DFT results

At the transition-state theory on r2SCAN+rVV10 level, the reaction C3H3N2* + H* → imidazole at a full inhibitor layer of imidazole (bound by imidazole + OH* → C3H3N2* + H2O; 3.3 per nm²) on amorphous HfO2 with 6.7 OH per nm² (1.19 nm² cell) (remark: this method missed its lab check on layers' densities and losses; one patch of a glass that a learned potential made) shows a log10 of the prefactor of the forward reaction in s⁻¹ (250 °C) of 12.8 and a log10 of the rate constant of the forward reaction in s⁻¹ (250 °C) of 12.2.

According to transition-state theory on rev-vdW-DF2//r2SCAN+rVV10, the reaction Mo(CO)6 → Mo(CO)5* + CO at a full inhibitor layer of octylphosphonic acid (bound by OctPO3H2 + OH* → PC8H18O3* + H2O; 4.1 per nm²), less one molecule per cell, on amorphous SiO$_{2}$ surface bearing 4.1 OH groups per nm² (A = 1.45 nm², P = 10 Pa) (remark: not checked against measurements; an unconfirmed saddle; one patch of a glass that a learned potential made; the reference layer relaxed to a lower form; the separated products may be too high; the slab has a lower form; with estimated vibrations) has a log10 of the net rate per site in s⁻¹, ignoring competing reactions (150 °C) of -21.2, a log10 of the net rate per site in s⁻¹, ignoring competing reactions (250 °C) of -17.3 and a log10 of the net rate per site in s⁻¹, ignoring competing reactions (350 °C) of -14.6.

At the r2SCAN+rVV10 level, the reaction Mo(cht)(CO)3 → Mo(cht)(CO)2* + CO* (Mo(cht)(CO)3 = tricarbonyl(cycloheptatriene)molybdenum) at a full inhibitor layer of pyridine (bound by pyridine → C5H4N* + ½ H2; 4.5 per nm²) on bare TiN(100) (1.78 nm² cell) (remark: not checked against measurements; from a constrained structure, not a true saddle; its electronic state is in doubt) shows an activation barrier (from the adsorbed state) of 6.64 eV.

At the transition-state theory on rev-vdW-DF2//r2SCAN+rVV10 level, tetrakis(dimethylamido)hafnium adsorbed on a full inhibitor layer of aniline (bound by aniline → C6H6N* + ½ H2; 4.0 per nm²), less one molecule per cell, on Ru(0001) surface covered by a quarter monolayer of oxygen on hcp sites in a (2×2) pattern (supercell area of 1.76 nm²) (remark: not checked against measurements; with estimated vibrations) shows a Arrhenius activation energy of molecular desorption (250 °C) of 0.79 eV, a log10 of the rate constant of molecular desorption in s⁻¹ (150 °C) of 9.6, a log10 of the rate constant of molecular desorption in s⁻¹ (250 °C) of 11.5 and a log10 of the rate constant of molecular desorption in s⁻¹ (350 °C) of 12.7.